Formula, Symmetry, Theory, Calculated minimum vertical band gap [eV], experiment
ordered In0.5Al0.5N, R3m, GGA-PBEsol, 0.803, "In0.5Al0.5N (alloy, wurtzite, P63mc): optical gap 2.56 eV (film, sputtered on sapphire, degenerate n-type 10^20-10^21 cm-3, Burstein-Moss shifted)"
PbFBr, P4/nmm, HSE06@PBE, 3.425, -